Simulation summary

According to r2SCAN+rVV10, a freestanding (011)-oriented HfO2 thin film 8 cation layers thick, cut from the ferroelectric orthorhombic Pca2_1 phase (polarization along the c axis, (1×2) surface cell, 1 O²⁻ added to the positive side and 1 removed from the negative side per 74 Å²) (remark: the same calculation in HSE06 missed its lab check; the k-mesh can miss a band edge) has an ionisation energy from the bulk band edge (polarisation's positive face) of 6.43 eV and an ionization energy (IE) from the bulk VBM at the face with negative polarization charge of 6.65 eV.
At the LAK on r2SCAN geometries level, an In atom (bonded to 5 O; to 6 O without the defect; 2.61 Å from the defect) at interstitial H (charge +1; as a hydroxyl; nearest metals Zn at 2.3 Å, In at 2.6 Å, Ga at 2.7 Å, In at 2.7 Å and In at 2.9 Å) in non-crystalline In–Ga–Zn oxide with [In]:[Ga]:[Zn] = 4:1:1 (remark: such values missed their lab check, which had only other elements; a learned potential made the glass; includes a lasting rearrangement of the glass) shows a ¹¹⁵In nuclear quadrupole coupling constant (C_Q) of 197 MHz.
According to DD-PBE0, interstitial oxygen in low-density amorphous InGaZnO4 (4.75 g/cm³) (at a site where it rests at charge 0 as a peroxide ion, with O bonded to Ga at 1.86 Å, and O bonded to Zn at 1.97 Å, In at 2.14 Å, Fermi level at the conduction band minimum, against ½O2) (remark: a learned potential made the glass; not checked against measurements, and a related check on crystals missed; one site in one model) has a defect formation energy E^f[X^q] for q = 0 of 0.90 eV and a defect formation energy E^f[X^q] for q = -2 of -2.19 eV.
At the r2SCAN on r2SCAN+rVV10 geometries level, a free-standing (001) film of 6 cation layers cut from polar orthorhombic (Pca21) HfO2 (polar axis c, 1×2 cell, with 2 × (OH⁻ added on the positive face and H⁺ added on the negative face), doped with 1 Al for Hf and 1 interstitial H per 52 Å² cell, dopants in the outermost cation layer at the polarization's negative face) (remark: not checked against measurements) shows a solution energy (corundum and H2O consumed, monoclinic HfO2 formed) of -0.976 eV per Al.
At the r2SCAN+rVV10//rev-vdW-DF2 level, the H-transfer step from adsorbed NHNH to the W(110) surface, NHNH* → NHN* + H* (remark: not checked against measurements) shows a reaction energy at infinite separation of the adsorbed species of -0.61 eV.
At the transition-state theory on rev-vdW-DF2//r2SCAN+rVV10 level, the etch step *NbOF2 + *F → NbOF3(g) (the Nb is an adatom, and takes F from the terrace) on Nb(110) with 0.8 F per nm² on its terrace (1.23 nm² cell) (remark: not checked against measurements; its electronic state is in doubt; the products lie above the transition state; the saddle may be that of another motion) shows a log10 of the rate constant for crossing the barrier (in s⁻¹) at 25 °C of 4.3, a log10 of the rate constant for crossing the barrier (in s⁻¹) at 250 °C of 8.0 and a log10 of the rate constant for crossing the barrier (in s⁻¹) at 600 °C of 9.9.
According to ωB97M-V//ωB97X-D3(BJ), the gas-phase dissociative ionization e⁻ + SnMe2(OMe)2 → SnMe(OMe)2 + CH3⁺ + 2 e⁻ (remark: not checked against measurements) has a thermodynamic threshold (T = 0 K) of 12.65 eV.
At the scalar-relativistic r2SCAN level, a free pair of neutral tellurium and xenon atoms (lowest state found, a positive value means Xe is the positive end of the dipole) shows a dipole moment at a separation of 1.4 Å of 2.59 D, a dipole moment at a separation of 1.5 Å of 2.72 D, a dipole moment at a separation of 1.6 Å of 2.85 D, a dipole moment at a separation of 1.8 Å of 3.11 D, a dipole moment at a separation of 2 Å of 3.35 D and a dipole moment at a separation of 2.2 Å of 3.51 D.